rhombohedral ordered Cd0.75Zn0.25Cl2 [R-3m] by r²SCAN+rVV10 -> volume 23.8 Å³/atom
orthorhombic Ba2AlGe2 [Ibam] by DFT-r2SCAN -> bulk modulus 34 GPa
cubic Rb2TeI6 by r²SCAN+rVV10 -> Rb 4p electron count per atom (filled states) 6.0, DOS-weighted average of E − E_VBM over occupied Rb 4p states -10.34 eV, Te 5s electron count per atom (filled states) 2.0, DOS-weighted average of E − E_VBM over occupied Te 5s states -11.31 eV, Te 5p electron count per atom (filled states) 3.2, I 5p electron count per atom (filled states) 5.4
LaY2ZrO [P4/mmm] by DFT-r2SCAN -> hyperbolic bandwidth 0.00 eV, mean imaginary part of the interband dielectric function from 800 to 2500 nm 38
cubic RaHg4F12 [Im-3m] by DFT-r2SCAN -> avg. Bader vol. (Ra) 25.5 Å^3, avg. Bader vol. (Hg) 17.3 Å^3, avg. Bader vol. (F) 15.5 Å^3
monoclinic CsBi4Te6 [C2/m] by r²SCAN+rVV10 -> nearest-neighbour bond length d(Bi–Te) 2.98 angstrom, nearest-neighbour bond length d(Cs–Te) 3.79 angstrom
tetragonal ordered PrOBr0.5Cl0.5 [P4mm] by DFT-r2SCAN -> effective mass of electrons 0.52 m0
C5H5BrClN [Pca21] by r²SCAN+rVV10 -> calculated band gap 3.15 eV